TASK gives an O vacancy near the interface of HfO2 on Ge(001) (4.6 Å into the amorphous HfO2 from interface 1, the upper (001) face of Ge against HfO2, at a site bonded to 3 Hf) (remark: one site in one model; shallow levels aren't counted; includes a wider rearrangement of the stack; a lower structure may be missing) a stable charge state throughout the Ge band gap of 2 e. HISS predicts that a Ge dangling bond (backed by three Ge) with added H near the interface of GeO2 on Ge(001) (1.4 Å into the Ge from interface 2) (remark: one site in one model; shallow levels aren't counted; a lower structure may be missing) has a stable charge state throughout the Ge band gap of 0.00 e.